According to DD-PBE0, the N_O defect in a-In-Ga-Zn-O with a cation ratio of In:Ga:Zn = 4:2:3 (fourfold O site in the pristine host, with Zn at 2.08 Å and In at 2.11, 2.18 and 2.21 Å) (remark: a learned potential made the glass; not checked against measurements, and a related check on crystals missed; a single hole may be bound too weakly; one site in one model) has a correlation energy U of 0.19 eV.
At the r²SCAN on r²SCAN+rVV10 geometries level, an O atom (bonded to C) of intact adsorbed CO on (2×2)-O_fcc/Ir(111) at θ_O = 0.25 (surface concentration Γ = 0.98 nm⁻²) shows a Bader charge on O in the ground state of -1.11 e, a Q_Bader of O (final state, incl. core-hole charge) of -0.69 e and an increase in the adsorbate's Bader electron population with the core hole (an overestimate of the charge transfer) of 0.86.
According to B2GP-PLYP-D3(BJ)//ωB97X-D3(BJ), the gas-phase dissociative electron attachment e⁻ + MoH2F → MoHF + H⁻ (remark: not checked against measurements) has a thermodynamic threshold (T = 0 K) of 2.00 eV.
At the rev-vdW-DF2 level, TiF₂ on the Si/Ti-terminated C54 TiSi₂(131) surface (a < b < c setting) (remark: this method missed its lab check) shows an E_f [reference phases: Ti(s), HF(g), H₂(g)] of -5.19 eV.
At the HSE06 hybrid DFT level, a Mn substitutional on Hf in monoclinic HfO₂ (charge 0, spin 3/2, about C1 symmetry, nucleus: Hf with 7 O at 2.05 to 2.27 Å, 3.29 Å from the atom with the most spin) (remark: hardly checked against measurements for such a metal; the isotropic part lacks core polarization) shows an isotropic hyperfine coupling constant of ¹⁷⁷Hf of 4.62 MHz and a ¹⁷⁷Hf anisotropic hyperfine parameter b (A∥ = a + 2b) of 0.32 MHz.
According to ωB97X-D3(BJ), the transition state of the gas-phase reaction Si(CH3)3(N(CH3)2) + Si(NH2)4 → Si(CH3)3(NH2) + Si(NH2)3(N(CH3)2) (singlet path, step 1 of 2; second reactant: a molecular model of an amino group; surface modeled: silicon nitride) has a r(Si–N) for the longer of the bonds formed in the reaction of 2.57 Å and a bond order from Mayer analysis of the longer Si–N bond formed on going from reactants to products of 0.17.
According to transition-state theory on optB88-vdW//r²SCAN+rVV10, the reaction [C4H7O2]* + HfCp(NMe2)3 → NMe2* + [C4H7O2]Hf(C5H5)(NMe2)2 (HfCp(NMe2)3 = (cyclopentadienyl)tris(dimethylamido)hafnium) at a full inhibitor layer of butanoic acid (bound by nPrCOOH + OH* → C4H7O2* + H2O; 3.4 per nm²), less one molecule per cell, on amorphous SiO₂ with 4.1 OH/nm² (supercell area 1.45 nm², p_gas = 10 Pa) (remark: not checked against measurements; a higher saddle may lie on the way; an unconfirmed saddle; one patch of a glass that a learned potential made; the slab has a lower form; with estimated vibrations) has a log10 of the forward rate constant from the adsorbed state (s⁻¹) at 250 °C of -8.2.
At the r2SCAN meta-GGA level, an O atom (bonded to 3 Ga; 2.45 Å from the defect) at an O vacancy holding two H (charge 0; as two H on metals; the missing O was bonded to 2 Ga and 2 Zn; nearest metals Zn at 1.8 Å, Ga at 2.0 Å, Ga at 2.1 Å, Zn at 2.3 Å and Ga at 3.3 Å) in amorphous Ga-Zn oxide (Ga:Zn = 5:1) (remark: not checked against measurements; a learned potential made the glass; with the core hole its sign may differ) shows an initial-state ΔBE(O 1s) vs. the O mean in the defect-free film of 0.23 eV and an O 1s binding energy shift without final-state effects, relative to the same atom in the absence of the defect of -0.12 eV.